a-InGaZnO4 (low density, 5.53 g/cc), In atom (neighbours O at 2.12, 2.14, 2.15 and 2.37 Å; nearest metal Zn at 3.15 Å; 3.22 Å from the defect) with the most spin in its sphere at an O vacancy holding one H (charge 0; as H on metal; the missing O was bonded to 1 In, 1 Ga and 1 Zn; nearest metals Zn at 1.8 Å, In at 2.4 Å, Ga at 2.8 Å, In at 3.2 Å and Zn at 3.4 Å) by LAK on r2SCAN geometries (remark: a learned potential made the glass; it may ionize in a larger cell; this form is never the stable one in HSE06) -> s contribution to the local spin moment in the PAW sphere 0.185 electrons, p spin population ρ_p inside the atom's PAW sphere 0.077 electrons, l = 2 spin population in the atom's PAW augmentation sphere -0.002 electrons
non-crystalline SiO2 carrying 4.1 Si-CH3 terminations per nm² of surface, O atom (in C11H20O2; bonded to H and C; donating an H bond to O) of reacted 2,2,6,6-tetramethyl-3,5-heptanedione (enol) (turned into C12H23O2 (with CH3 from the slab, on Si)), coverage 0.34 per nm² by PBEsol ΔSCF on r2SCAN+rVV10 geometries (remark: its lab check passed, but had no case like this; one small patch, and a learned potential made the glass; other products may be lower) -> O 1s binding energy (referenced to the vacuum level of the adsorbate-free surface, calibrated to one measured line) 537.31 eV, O 1s relative binding energy (substrate line set to zero) 0.00 eV
bare Ru(0001) slab, C atom (in C2H6Al; bonded to 3 H and Al, and to Ru of the surface) of the adsorbed product of the step AlMe3 → AlMe2* + Me*, coverage 0.99 per nm² by r2SCAN ΔSCF on r2SCAN+rVV10 geometries (remark: not checked against measurements; the product may have lower forms) -> ΔE_B(C 1s) relative to C bound to 3 H and Al in gaseous Me3Al, after adding the work function Φ of the adsorbate-free surface -0.84 eV, initial-state part of the C 1s shift (relative to C bonded to 3 H and Al in gaseous AlMe3, after adding the adsorbate-free surface's work function) 2.23 eV, final-state (screening) part of the C 1s shift (relative to C bonded to 3 H and Al in gaseous AlMe3, after adding the adsorbate-free surface's work function) -3.07 eV
dimerized Si(100)-(2×1) surface saturated with one H atom per dimer atom, reaction Si-H* + MoO2Cl2 → Si-Cl* + MoHO2Cl, 1.18 nm² cell by HSE06-D3(BJ)//r2SCAN+rVV10 (remark: r2SCAN+rVV10 missed its lab check on barriers; a lower, reacted state exists) -> barrier height measured from the adsorbed state 0.95 eV